Computed values

formula  symmetry  theory  n(E ⊥ c) at 589 nm  c-axis refractive index at 589 nm
rhombohedral RbYBe2Br8  R-3  r²SCAN+rVV10 shifted to the HSE06 gap  1.88  1.89